{"compound": "Ca2P2O7", "space_group": "C2/m, no. 12", "method": "BEEF-vdW", "lowest zone-centre optic mode frequency (negative when imaginary) [cm-1]": 75.66}
{"compound": "3R-CuInO2", "system": "[11-20]–[1-100] shear strain: +1.2%", "method": "r2SCAN", "lowest zone-centre optic mode frequency (negative when imaginary) [cm-1]": 127.4}
{"compound": "TaGa", "space_group": "Cmcm, no. 63", "method": "MACE-MPA-0 (machine-learned potential)", "lowest zone-centre optic mode frequency (negative when imaginary) [cm-1]": 78.77}
{"compound": "Sn3Pb2Si3", "space_group": "P3m1", "method": "PET-OMat-S (machine-learned potential)", "lowest zone-centre optic mode frequency (negative when imaginary) [cm-1]": 27.71}
{"compound": "Mg5Co", "space_group": "P4/mmm, no. 123", "method": "MACE-MPA-0 (machine-learned potential)", "remark": "doubtful: it relaxed to a cell whose proportions differ from the given one's by over 8%", "lowest zone-centre optic mode frequency (negative when imaginary) [cm-1]": 83.95}
{"compound": "BaCaAg2Te2F2", "space_group": "P4mm", "system": "on the lattice of BaSrAg2Te2F2", "method": "r2SCAN", "lowest zone-centre optic mode frequency (negative when imaginary) [cm-1]": 38.94, "mean high-frequency relative permittivity": 5.898, "n_avg (long-wavelength limit, mean over directions)": 2.429}
{"compound": "C2Cl4S2", "space_group": "P21/c, no. 14", "system": "under 6 GPa", "method": "r2SCAN+D3(BJ)", "lowest zone-centre optic mode frequency (negative when imaginary) [cm-1]": 66.49}
{"compound": "Hf2CrN", "space_group": "R-3m, no. 166", "method": "PBEsol", "lowest zone-centre optic mode frequency (negative when imaginary) [cm-1]": 96.70}